Calculated properties

r²SCAN run on Ga1 Hf2 Zn2 (#12) finished: per-atom electron population of the occupied Ga(4p) states = 3.1, DOS-weighted average of E − E_F over occupied Ga 4p states = -3.08 eV
r²SCAN run on Ge1 Ni1 Rh2 (#69) finished: per-atom electron population of the occupied Ge(4p) states = 2.7, DOS-weighted average of E − E_F over occupied Ge 4p states = -4.73 eV
r²SCAN run on Na1 P1 Pd1 S4 (#140) finished: per-atom electron population of the occupied Pd(4d) states = 8.9, centroid of the occupied Pd 4d PDOS (E_VBM = 0) = -2.16 eV, per-atom electron population of the occupied P(3p) states = 2.8, per-atom electron population of the occupied S(3p) states = 4.6, centroid of the occupied S 3p PDOS (E_VBM = 0) = -3.05 eV
r2SCAN+rVV10 run on Cs3Y3HfS8 (R-3m) finished: per-atom electron population of the occupied Cs(5p) states = 6.0, centroid of the occupied Cs 5p PDOS (E_VBM = 0) = -7.91 eV, per-atom electron population of the occupied Y(4d) states = 1.7, per-atom electron population of the occupied Hf(5d) states = 2.5, per-atom electron population of the occupied S(3p) states = 4.9, centroid of the occupied S 3p PDOS (E_VBM = 0) = -1.58 eV
r²SCAN run on Co2 La4 Pd1 (#122) finished: per-atom electron population of the occupied Pd(4d) states = 9.2, DOS-weighted average of E − E_F over occupied Pd 4d states = -3.53 eV
r2SCAN+rVV10 run on Br8 Sc1 Sr2 Tl1 (#10) finished: per-atom electron population of the occupied Tl(6s) states = 2.0, centroid of the occupied Tl 6s PDOS (E_VBM = 0) = -3.37 eV, per-atom electron population of the occupied Tl(6p) states = 0.8, per-atom electron population of the occupied Sc(3d) states = 1.5, per-atom electron population of the occupied Br(4p) states = 5.6, centroid of the occupied Br 4p PDOS (E_VBM = 0) = -2.12 eV
r²SCAN run on As2 Ni1 Ti2 (#194) finished: per-atom electron population of the occupied As(4p) states = 3.9, DOS-weighted average of E − E_F over occupied As 4p states = -4.57 eV
r²SCAN run on Ga1 Nb1 Ni1 (#216) finished: per-atom electron population of the occupied Ga(4p) states = 2.5, centroid of the occupied Ga 4p PDOS (E_VBM = 0) = -2.58 eV
r²SCAN run on TiVIn2 (P4/mmm) finished: per-atom electron population of the occupied Ti(3d) states = 3.0, DOS-weighted average of E − E_F over occupied Ti 3d states = -1.21 eV, per-atom electron population of the occupied V(3d) states = 3.9, DOS-weighted average of E − E_F over occupied V 3d states = -1.58 eV, per-atom electron population of the occupied In(5s) states = 1.1, DOS-weighted average of E − E_F over occupied In 5s states = -6.39 eV
r²SCAN run on Al1 P1 Ru2 (#123) finished: per-atom electron population of the occupied Ru(4d) states = 7.4, DOS-weighted average of E − E_F over occupied Ru 4d states = -3.19 eV, per-atom electron population of the occupied Al(3p) states = 2.0, DOS-weighted average of E − E_F over occupied Al 3p states = -4.69 eV, per-atom electron population of the occupied P(3p) states = 3.2, DOS-weighted average of E − E_F over occupied P 3p states = -6.04 eV
r²SCAN run on F6 Mg1 Sn1 Zn1 (#149) finished: per-atom electron population of the occupied F(2p) states = 5.7, centroid of the occupied F 2p PDOS (E_VBM = 0) = -4.18 eV
r²SCAN run on Bi1 F8 K1 Sr2 (#139) finished: per-atom electron population of the occupied K(3p) states = 6.0, centroid of the occupied K 3p PDOS (E_VBM = 0) = -9.82 eV, per-atom electron population of the occupied Bi(6s) states = 1.9, centroid of the occupied Bi 6s PDOS (E_VBM = 0) = -6.96 eV, per-atom electron population of the occupied Bi(6p) states = 0.9, centroid of the occupied Bi 6p PDOS (E_VBM = 0) = -3.53 eV
r²SCAN run on Nb12WO33 (C2) finished: per-atom electron population of the occupied Nb(4d) states = 2.5, centroid of the occupied Nb 4d PDOS (E_VBM = 0) = -3.65 eV, per-atom electron population of the occupied W(5d) states = 3.1, centroid of the occupied W 5d PDOS (E_VBM = 0) = -4.06 eV, per-atom electron population of the occupied O(2p) states = 4.8, centroid of the occupied O 2p PDOS (E_VBM = 0) = -2.36 eV
r2SCAN+U run on Cs9 Fe2 O8 (#15) finished: per-atom electron population of the occupied Cs(5p) states = 5.9, DOS-weighted average of E − E_F over occupied Cs 5p states = -9.00 eV, per-atom electron population of the occupied Fe(3d) states = 5.8, DOS-weighted average of E − E_F over occupied Fe 3d states = -4.96 eV, per-atom electron population of the occupied O(2p) states = 5.3, DOS-weighted average of E − E_F over occupied O 2p states = -1.96 eV
r²SCAN run on B2 SmTl finished: per-atom electron population of the occupied Sm(5d) states = 2.1, DOS-weighted average of E − E_F over occupied Sm 5d states = -1.86 eV, per-atom electron population of the occupied Tl(6s) states = 1.3, DOS-weighted average of E − E_F over occupied Tl 6s states = -6.89 eV, per-atom electron population of the occupied Tl(6p) states = 2.1, DOS-weighted average of E − E_F over occupied Tl 6p states = -1.78 eV
r²SCAN run on Al3 La2 Ru1 (#194) finished: per-atom electron population of the occupied Al(3p) states = 2.1, DOS-weighted average of E − E_F over occupied Al 3p states = -2.58 eV
r2SCAN+rVV10 run on Ac1 Cl6 Mg1 Rb1 (#163) finished: per-atom electron population of the occupied Rb(4p) states = 6.0, centroid of the occupied Rb 4p PDOS (E_VBM = 0) = -8.00 eV, per-atom electron population of the occupied Ac(6d) states = 1.5, per-atom electron population of the occupied Ac(5f) states = 0.4, centroid of the occupied Ac 5f PDOS (E_VBM = 0) = -0.89 eV, per-atom electron population of the occupied Cl(3p) states = 5.6
r²SCAN run on SrTiNbIr2 (I-4m2) finished: per-atom electron population of the occupied Ti(3d) states = 2.8, DOS-weighted average of E − E_F over occupied Ti 3d states = -2.14 eV, per-atom electron population of the occupied Nb(4d) states = 4.4, DOS-weighted average of E − E_F over occupied Nb 4d states = -2.53 eV, per-atom electron population of the occupied Ir(5d) states = 8.0, DOS-weighted average of E − E_F over occupied Ir 5d states = -3.24 eV
r2SCAN+rVV10 run on Cs1 Rh1 Te2 (#166) finished: per-atom electron population of the occupied Cs(5p) states = 5.9, centroid of the occupied Cs 5p PDOS (E_VBM = 0) = -9.77 eV, per-atom electron population of the occupied Rh(4d) states = 8.3, centroid of the occupied Rh 4d PDOS (E_VBM = 0) = -2.32 eV, per-atom electron population of the occupied Te(5s) states = 1.8, centroid of the occupied Te 5s PDOS (E_VBM = 0) = -11.24 eV
r2SCAN+rVV10 run on Ga1 Sn1 Sr2 Te5 (#36) finished: per-atom electron population of the occupied Ga(4s) states = 1.2, DOS-weighted average of E − E_F over occupied Ga 4s states = -7.03 eV, per-atom electron population of the occupied Ga(4p) states = 1.9, per-atom electron population of the occupied Sn(5s) states = 1.7, DOS-weighted average of E − E_F over occupied Sn 5s states = -6.44 eV, per-atom electron population of the occupied Sn(5p) states = 2.1
r²SCAN run on Cu1 O2 Rb1 (#63) finished: per-atom electron population of the occupied Rb(4p) states = 6.0, centroid of the occupied Rb 4p PDOS (E_VBM = 0) = -9.78 eV, per-atom electron population of the occupied Cu(3d) states = 9.0, centroid of the occupied Cu 3d PDOS (E_VBM = 0) = -3.10 eV, per-atom electron population of the occupied O(2p) states = 5.1, centroid of the occupied O 2p PDOS (E_VBM = 0) = -2.51 eV
r²SCAN run on Ba1 Cu1 La1 O6 Ti1 (#51) finished: per-atom electron population of the occupied Ba(5p) states = 5.9, centroid of the occupied Ba 5p PDOS (E_VBM = 0) = -10.52 eV, per-atom electron population of the occupied La(5d) states = 1.1, centroid of the occupied La 5d PDOS (E_VBM = 0) = -2.89 eV, per-atom electron population of the occupied La(4f) states = 0.2, centroid of the occupied La 4f PDOS (E_VBM = 0) = -1.96 eV
r²SCAN run on LaAuZn11 (C2/m) finished: per-atom electron population of the occupied Zn(3d) states = 10, DOS-weighted average of E − E_F over occupied Zn 3d states = -7.63 eV
r2SCAN+rVV10 run on Rb3MgCd2Cl9 (P-3m1) finished: per-atom electron population of the occupied Rb(4p) states = 6.0, centroid of the occupied Rb 4p PDOS (E_VBM = 0) = -8.56 eV, per-atom electron population of the occupied Cd(4d) states = 10, centroid of the occupied Cd 4d PDOS (E_VBM = 0) = -6.55 eV, per-atom electron population of the occupied Cl(3p) states = 5.7, centroid of the occupied Cl 3p PDOS (E_VBM = 0) = -1.19 eV
r²SCAN run on Co3 Mn1 Ti4 (#123) finished: per-atom electron population of the occupied Ti(3d) states = 2.9, DOS-weighted average of E − E_F over occupied Ti 3d states = -2.19 eV, per-atom electron population of the occupied Mn(3d) states = 6.0, DOS-weighted average of E − E_F over occupied Mn 3d states = -1.40 eV, per-atom electron population of the occupied Co(3d) states = 7.8, DOS-weighted average of E − E_F over occupied Co 3d states = -2.52 eV
r²SCAN run on Ag3NbI2F6 (C2/m) finished: per-atom electron population of the occupied F(2p) states = 5.5, centroid of the occupied F 2p PDOS (E_VBM = 0) = -4.78 eV
r²SCAN run on RhPdCuAl (F-43m) finished: per-atom electron population of the occupied Rh(4d) states = 8.6, DOS-weighted average of E − E_F over occupied Rh 4d states = -2.31 eV, per-atom electron population of the occupied Pd(4d) states = 9.4, DOS-weighted average of E − E_F over occupied Pd 4d states = -3.48 eV, per-atom electron population of the occupied Cu(3d) states = 9.7, DOS-weighted average of E − E_F over occupied Cu 3d states = -2.37 eV
r2SCAN+rVV10 run on C₁₃H₁₀F₂N₂O₃ (#2) finished: per-atom electron population of the occupied C(2p) states = 2.6, centroid of the occupied C 2p PDOS (E_VBM = 0) = -4.71 eV, per-atom electron population of the occupied H(1s) states = 0.6, centroid of the occupied H 1s PDOS (E_VBM = 0) = -5.89 eV, per-atom electron population of the occupied O(2p) states = 4.7, centroid of the occupied O 2p PDOS (E_VBM = 0) = -2.82 eV
r²SCAN run on Ni1 Pd2 Zn3 Zr3 (#189) finished: per-atom electron population of the occupied Zn(3d) states = 9.9, DOS-weighted average of E − E_F over occupied Zn 3d states = -7.21 eV
r2SCAN+rVV10 run on B1 F13 Sn5 (#14) finished: per-atom electron population of the occupied F(2p) states = 5.6, centroid of the occupied F 2p PDOS (E_VBM = 0) = -4.19 eV
r²SCAN run on Hf5ZrRu6 (Cmmm) finished: per-atom electron population of the occupied Hf(5d) states = 2.8, DOS-weighted average of E − E_F over occupied Hf 5d states = -3.11 eV, per-atom electron population of the occupied Zr(4d) states = 2.9, DOS-weighted average of E − E_F over occupied Zr 4d states = -3.09 eV, per-atom electron population of the occupied Ru(4d) states = 7.4, DOS-weighted average of E − E_F over occupied Ru 4d states = -2.93 eV
r²SCAN run on B6 Hf1 O18 Sr7 (#148) finished: per-atom electron population of the occupied Hf(5d) states = 1.8, centroid of the occupied Hf 5d PDOS (E_VBM = 0) = -4.06 eV, per-atom electron population of the occupied B(2p) states = 1.1, centroid of the occupied B 2p PDOS (E_VBM = 0) = -3.99 eV, per-atom electron population of the occupied O(2p) states = 5.1, centroid of the occupied O 2p PDOS (E_VBM = 0) = -2.35 eV